Calculated properties

1. WGeAs (C2/m), neutral N interstitial, 36-atom cell: r2SCAN meta-GGA greatest distance moved by any host atom 0.242 angstrom
2. ordered Sn₀.₅Si₁.₅GeC (C2), neutral Si monovacancy (site 2 of 2), 32-atom simulation cell: r2SCAN meta-GGA greatest distance moved by any host atom 0.643 angstrom